Calculated properties

Calculations on hexagonal InGaSe2 in P-6m2 with HSE03 yield a calculated smallest direct gap of 1.106 eV.